With PBEsol, we obtain for the F_O defect in Al3La9O2 in P-3m1, #164 (sublattice concentration 1/4) a DOS within ~0.4 eV of EF of 0.973 states/eV per atom.

With optB88-vdW, we obtain for Ni2Cu4Al9 in P-3m1 a DOS within ~0.4 eV of EF of 0.233 states/eV per atom.

With LDA, we obtain for PdCa6Sb2 in P-62m, #189 a DOS within ~0.4 eV of EF of 0.594 states/eV per atom.

Calculations on the Pb_Nb defect in D022 Al3Nb (sublattice concentration 1/9) with HSE06 yield a DOS within ~0.4 eV of EF of 0.210 states/eV per atom.

Calculations on the As_Co defect in alpha′-FeCo (sublattice concentration 1/16) with BEEF-vdW yield a DOS within ~0.4 eV of EF of 0.843 states/eV per atom, a spin polarization near the Fermi level of -61.32 %, a net spin magnetic moment per cell of 67.22 Bohr magnetons and a maximum local spin moment of 2.687 Bohr magnetons.

With r2SCAN+rVV10, we obtain for the Cu_Pd defect (site 4 of 4) in In2Pd9Y in P4/mmm, #123 (sublattice concentration 1/18) a DOS within ~0.4 eV of EF of 0.548 states/eV per atom.

With r2SCAN+rVV10, we obtain for the Ni_Pd defect (9-fold site) in Ga6Pd4Ca in P-6m2, #187 (sublattice concentration 1/12) a DOS within ~0.4 eV of EF of 0.333 states/eV per atom.

Calculations on the Cu_Pd defect (site 2 of 2) in Au12Pd3V in P4/mmm, #123 (sublattice concentration 1/6) with PBEsol yield a DOS within ~0.4 eV of EF of 0.529 states/eV per atom, a spin polarization near the Fermi level of 28.14 %, a net spin magnetic moment per cell of 5.719 Bohr magnetons and a maximum local spin moment of 2.349 Bohr magnetons.